Calculated properties

- Bi2Ge2Zr5 (100) in Cmce, #64: the study of a molecule's splitting in DFT (r2SCAN, on a path from the gas that only a learned potential relaxed) (remark: on (100)) ΔE‡_diss from H2(g) (r²SCAN) 0 eV